First-principles data

formula  system  method  remark  result
Fe_6 cluster on the hydroxylated (-111) surface of monoclinic HfO2 with 2.3 nm⁻² terminal OH and 2.3 nm⁻² bridging OH  lowest form found, unreacted with the surface  r²SCAN+rVV10  this method missed its lab check; rests on an intact structure that is metastable against reacting with the surface  per-atom dissociation energy of the supported cluster into isolated adatoms 1.01 eV; detachment energy of one atom to an isolated adatom 1.45 eV; energy per atom relative to the bulk metal 1.78 eV; average energy per atom needed to remove all atoms of the cluster from the surface to vacuum as free atoms 3.10 eV; dissociation energy into adsorbed 4-atom and 2-atom clusters 2.31 eV; dissociation energy into adsorbed 3-atom and 3-atom clusters 2.26 eV
monoclinic zirconium(IV) oxide  In dopant on a Zr site, charge 0, spin 1/2, about C1 symmetry, nucleus: Zr with 7 O at 2.06 to 2.28 Å, 2.13 Å from the atom with the most spin  PBEsol on HSE06 geometries  a lower, rearranged state exists; the isotropic part lacks core polarization  b(⁹¹Zr) (axial hf coupling, A∥ = a + 2b) 0.28 MHz